First-principles data

Mo replacing Si at the (131) twin boundary in C54-phase TiSi2 (one solute atom per 0.73 nm², with a the shortest axis and c the longest) was studied in RPBE (remark: not checked against measurements; the solute relaxes over 1 Å off that site), where its lowest segregation energy, referenced to a substitutional site in bulk TiSi2 (negative values favour segregation) equals -0.97 eV.